{"formula": "Mo", "sg": "Im-3m", "case": "Al-B pair (Al on Mo's site and interstitial B), 108-site supercell, 4.77 Å apart, sharing 1 host neighbour, B beside 6 Mo", "xc": "DFT-r2SCAN", "shortest B-Mo distance [Å]": 1.99}